[HSE06] orthorhombic Al5O3Sb3 (space group Pmm2, #25) (remark: without LO-TO splitting): ω_max(Γ) = 1087 cm⁻¹
[r2SCAN] tetragonal PbSi5Sn2 (space group P-42m, #111), lattice parameters set to Sn2GeSi5 values (remark: without LO-TO splitting): ω_max(Γ) = 475 cm⁻¹
[PBEsol] rhombohedral BIn3N7Sc3 (space group R3m, #160): V/N = 11.0 Å^3/atom
[PBEsol] Ag3VTe4 (space group P-43m) (remark: doubtful): static k value = 10.6
[SevenNet-l3i5 (machine-learned potential)] orthorhombic Al2Ni (space group Cmmm, #65): V/N = 13.2 Å^3/atom
[PET-OMat-S (machine-learned potential)] tetragonal Al3Ni2W (space group P4/mmm, #123) (remark: without LO-TO splitting): ω_max(Γ) = 345 cm⁻¹
[HSE06+D3(BJ)] triclinic As4S7 (space group P-1, #2): computed smallest direct gap = 0.872 eV
[PBEsol] monoclinic Al6Sr2Zn (space group C2/m, #12): intrinsic resistivity at 300 K = 22.4 μΩ cm